Simulation summary

PbMg5S3Se3 [Cm], at 2 GPa by r2SCAN -> m$_{e}$* 0.92 m0
AlPO$_{4}$ [I$\bar{4}$, no. 82], uniaxial [110] strain of +2.4%, laterally clamped by AM05 -> m$_{e}$* 1.46 m0
Y$_{2}$O$_{3}$ [P2$_{1}$/m, no. 11], (010) in-plane biaxial strain of -0.75% by PBE -> m$_{e}$* 0.98 m0
BeCd$_{2}$HgS$_{4}$ [Pmm2, no. 25] by PBEsol -> m$_{e}$* 0.14 m0
AlBAs$_{2}$ [R3m, no. 160], uniaxially strained by +2.4% along [1$\bar{1}$00] by PBE (remark: doubtful: the gap is so narrow that the bands may be inverted) -> m$_{e}$* 0.10 m0
alpha-Fe$_{2}$O$_{3}$ [R$\bar{3}$c, no. 167], (0001) in-plane biaxial strain of +3% by PBE (remark: doubtful: the run may have ended in a false, metastable or unconverged electronic or spin state) -> m$_{e}$* 3.35 m0
Cd3AlGaSnO8 [Cm], +2% biaxial strain in the (010) plane by SCAN -> m$_{e}$* 0.19 m0
YTaN$_{2}$F$_{2}$ [P$\bar{4}$m2, no. 115] by rSCAN -> m$_{e}$* 0.76 m0
Ti4Pt3NiGe4 [R3m] by r2SCAN -> m$_{e}$* 2.24 m0
GaNbO4 [C2/m] by SCAN -> m$_{e}$* 1.74 m0
Mo$_{2}$S$_{3}$Se [P$\bar{3}$m1, no. 164], (0001) in-plane biaxial strain of +2% by GFN1-xTB (tight binding) (remark: doubtful: it relaxed to a cell whose proportions differ from the given one's by over 8%) -> m$_{e}$* 0.85 m0
LiHgAs$_{3}$O$_{6}$ [R3, no. 146] by PBEsol -> m$_{e}$* 0.84 m0